Calculations on D022 Pd3In (at 7.5 GPa) with optB88-vdW yield a volume of 15.8 Å³ per atom.
With PBE0, we obtain for Sr2H4SeS3 in Cm (-2% uniaxial strain along [001]) a computed band gap of 5.01 eV.
Calculations on magnesium lanthanum tin oxide (MgLa2SnO6) in R-3, #148 with r2SCAN+D3(BJ) yield a formation energy of -3.12 eV per atom.
Calculations on Ca2Zn2SeTe3 in Cm, #8 with PET-MAD-S 1.6 (machine-learned potential) yield a lowest optical phonon at the zone centre (negative if imaginary) of 32.35 cm⁻¹.
Calculations on Y3MoRu4 intermetallic in P4/mmm, #123 with PET-OMat-S (machine-learned potential) yield a shear modulus (Hill average) of 48.76 GPa, a Young's modulus (Hill average) of 130.0 GPa, an elastic constant C11 of 223.7 GPa, an elastic constant C12 of 91.46 GPa, an elastic constant C13 of 84.55 GPa and an elastic constant C33 of 199.3 GPa.
Calculations on chromium boride (CrB4) in Immm, #71 (+1.6% axial strain along [100] at fixed cross-section) with DFT-PBEsol yield a computed band gap of 0.00 eV.
As measured, SnO2 (P42/mnm) has a band gap of 3.5 eV (n-type electrode). With DFT-PBEsol, we obtain for rutile SnO2 ((110) in-plane biaxial strain of +3.6%, no out-of-plane cell relaxation) (remark: doubtful: the gap is so narrow that the bands may be crossed or inverted) a computed smallest direct gap of 0.051 eV.
With DFT-HSE06, we obtain for rock salt GaTe in Fm-3m, #225 (shear strain of +6.75% between the [001] and [110] directions) (remark: doubtful) an energy relative to the unstrained cell of 0.721 meV/atom.
With DFT-r2SCAN, we obtain for K2SnH6 in P-3m1 a computed band gap of 1.40 eV.
With PET-OMAD-S (machine-learned potential), we obtain for HfZr2Pt3Zn3 intermetallic in Amm2, #38 a volume of 16.9 Å³ per atom.
With DFT-PBEsol, we obtain for Na2Li intermetallic in Cmcm, #63 a longitudinal speed of sound in a polycrystal of 3.640 km/s, a transverse speed of sound in a polycrystal of 1.621 km/s and an elastic Debye temperature of 173.6 K.
Calculations on MgIn2SiN4 in I-42m, #121 with DFT-PBEsol (remark: without LO-TO splitting) yield a highest zone-center phonon of 759 cm⁻¹.
Calculations on TiSiC2 in R3m, #160 (+1% axial strain along [0001] at fixed cross-section) with DFT-r2SCAN yield an energy relative to the unstrained cell of 1.353 meV/atom and a uniaxial stress, positive in tension of 3.816 GPa.
With WC, we obtain for potassium cadmium indium selenide (KCd2InSe4) in I-42m, #121 (biaxially strained by +3% in the (001) plane) (remark: doubtful: it relaxed to a cell whose proportions differ from the given one's by over 8%) a lowest optical phonon at the zone centre (negative if imaginary) of 35.46 cm⁻¹.
With PET-OMAD-S (machine-learned potential), we obtain for PbSiGe6 in I-4 (remark: without LO-TO splitting) a highest zone-center phonon of 347 cm⁻¹.
With DFT-PBEsol, we obtain for roquesite (CuInS2) a shear modulus (Hill average) of 26.54 GPa, a Young's modulus (Hill average) of 71.29 GPa, an elastic constant C11 of 96.12 GPa, an elastic constant C12 of 64.67 GPa, an elastic constant C13 of 65.73 GPa and an elastic constant C33 of 97.11 GPa.